PdPtHfSc in F-43m, #216, neutral Pd vacancy defect (Vac_Pd), cell size N_atoms = 32
functional: r2SCAN+SOC
density of states within about 0.4 eV of the Fermi level: 0.761 states/eV per atom

YCoGa5 in P4/mmm
functional: PBEsol
density of states within about 0.4 eV of the Fermi level: 0.338 states/eV per atom

Ir₂BaB₂ in I4/mmm, #139, C dopant on a B site (C_B), 1 out of 10
functional: vdW-DF
remark: doubtful: it includes the strain energy of another functional's geometry
substitution energy: 1.68 eV

ZnCd₅Mg₂S₈ in Cm, #8, neutral S vacancy defect (Vac_S) (site 6 of 8), cell size N_atoms = 32
functional: HSE06
theoretical widest gap near the Fermi level: 2.412 eV
theoretical gap between filled and empty levels: 2.412 eV

Ni₂PdCo₂ in R-3m, #166, (10-11)-oriented surface, d_slab = 8.8 Å
functional: r2SCAN+rVV10
density of states within about 0.2 eV of the Fermi level: 0.992 states/eV per atom
spin polarisation near the Fermi level: -69.63 %
largest spin moment on one atom: 2.099 μB

ScAgGa, (100) film, about 9 Å thick ({11-20} on the underlying hexagonal axes), with Pd for the outermost Ag
functional: r2SCAN
density of states within about 0.2 eV of the Fermi level: 0.688 states/eV per atom

Zn₂V₃N in P4₁32, #213, neutral Zn vacancy defect (Va_Zn), relative to the pure elements, supercell of 24 atoms
functional: PBEsol
formation energy: 2.19 eV

Cu2CoGeO5 in C2/m
functional: optB88-vdW
magnetic moment: 0.30 μB/atom